DFT results

We ran PBE on Zr4CoNi3Si4 (Pm) (on the lattice of Ti4CoNi3Si4) and found that its computed band gap is 0.00 eV. When As2Ga3Sb (P3m1, No. 156) (on the lattice of In3As2Sb) is calculated with rSCAN, the computed band gap is 0.00 eV. We ran r2SCAN+rVV10 on Re2CoB2 (P4/mbm) and found that its computed band gap is 0.00 eV. When Cs2PdC2 (P-3m1) (at 0.5 GPa) is calculated with HSE06@PBE, the computed band gap is 2.76 eV. We ran HSE06@PBE on Al3As4B (P-43m, No. 215) and found that its computed band gap is 1.17 eV. When MoSeTe (C2/m) is calculated with HSE06, the computed band gap is 1.18 eV. When Ag2PdSn (Fm-3m, No. 225) is calculated with revTPSS, the computed band gap is 0.00 eV. We ran PBE on In7P3Sb4 (Imm2) and found that its computed band gap is 0.00 eV.